Simulation summary

- WSiC2 (P3m1), P3m1 order with 12% unlike pairs: rev-vdW-DF2 (remark: doubtful: it includes the strain energy of another functional's geometry) formation energy 0.13 eV per atom
- Co3 Ge2 Si1 Ti3 (#189): DFT (PBE) formation energy -0.67 eV per atom
- ordered Ba$_{0.5}$Sr$_{0.5}$TiO$_{3}$ (#107): DFT (PBE) formation energy -3.12 eV per atom
- Ag3 Bi2 P1 Se6 (#164): DFT (PBE) formation energy -0.13 eV per atom
- Ag5 Br4 F1 (#139): DFT (PBEsol) formation energy -0.44 eV per atom
- S1 Se1 Ti1 (#164): PBE+D3(BJ) formation energy -1.28 eV per atom
- K1 O6 Sc1 Ti2 (#38): DFT (PBE) (remark: doubtful: it includes the strain energy of another functional's geometry) formation energy -2.86 eV per atom
- Al1 In3 N6 Sc2 (#6): DFT (PBEsol) formation energy -0.76 eV per atom
- Ti3P2S3 (P-62m): PET-OMat-S (machine-learned potential) formation energy -0.88 eV per atom
- As1 Sc1 Se2 Te1 (#160): PBE+D3(BJ) formation energy -0.74 eV per atom
- ordered Ga$_{0.6}$Al$_{0.4}$Sb (#44): vdW-DF-C09 (remark: doubtful: it includes the strain energy of another functional's geometry) formation energy -0.12 eV per atom
- ZnSnN2 (R3m): PET-OMat-S (machine-learned potential) formation energy 0.08 eV per atom
- Ag1 Ga1 S2 (#31): WC (remark: doubtful: it includes the strain energy of another functional's geometry) formation energy -0.41 eV per atom [experiment: Ag1 Ga1 S2 (I-42d): formation enthalpy -302.8 kJ/mol (298 K, EMF)]
- InGa4BN6 (P3m1): MACE-MPA-0 (machine-learned potential) formation energy -0.30 eV per atom
- ordered Ge$_{0.5}$Sn$_{0.5}$O (#36): DFT-LDA (remark: doubtful: it includes the strain energy of another functional's geometry) formation energy -1.35 eV per atom
- Co2 Cu1 Ni1 (#187): SevenNet-0 (machine-learned potential) formation energy 0.07 eV per atom
- Al3 B5 Sb8 (#156): PET-OMat-S (machine-learned potential) (remark: doubtful: it includes the strain energy of another functional's geometry) formation energy 0.45 eV per atom
- BiNbO4 (Cmmm): DFT (PBEsol) formation energy -2.07 eV per atom
- Ta1 Ti1 (#65): r2SCAN meta-GGA formation energy 0.08 eV per atom
- K2OsF5Br (I4mm): SevenNet-l3i5 (machine-learned potential) formation energy -2.07 eV per atom
- ordered Mo$_{0.75}$W$_{0.25}$S$_{2}$ (#44): optB88-vdW (remark: doubtful: it includes the strain energy of another functional's geometry) formation energy -1.03 eV per atom
- ordered Ta$_{0.5}$Nb$_{0.5}$O$_{2}$ (#14): LAK (remark: doubtful: it includes the strain energy of another functional's geometry) formation energy -2.88 eV per atom
- Hf1 Ni1 Si4 (#166): DFT (PBE) (remark: doubtful: it includes the strain energy of another functional's geometry) formation energy -0.33 eV per atom
- Hg5S4Se (R3m): r2SCAN meta-GGA (remark: doubtful: it includes the strain energy of another functional's geometry) formation energy -0.19 eV per atom
- Bi1 Ni1 O6 V1 (#9): r2SCAN+rVV10 (remark: doubtful: it includes the strain energy of another functional's geometry) formation energy -1.48 eV per atom
- Pt1 Si8 Ti6 Zr1 (#6): DFT-LDA (remark: doubtful: it includes the strain energy of another functional's geometry) formation energy -0.75 eV per atom
- TaMoS3Te (P3m1): SevenNet-l3i5 (machine-learned potential) (remark: doubtful: it includes the strain energy of another functional's geometry) formation energy -0.68 eV per atom
- In1 Se1, atomically thin sheet: r2SCAN meta-GGA formation energy -0.66 eV per atom
- Mo1 Re1 S2 Se2 (#156): PBE+D3(BJ) formation energy -0.54 eV per atom
- Ca1 Cd2 Mg2 Se6 Zn1 (#8): r2SCAN+D3(BJ)-ATM formation energy -1.18 eV per atom
- Cu4PdNiSn2 (Pmm2): MACE-MPA-0 (machine-learned potential) formation energy -0.12 eV per atom
- Hf2 Se6 Ti1 (#164): PBE+D3(BJ) formation energy -1.25 eV per atom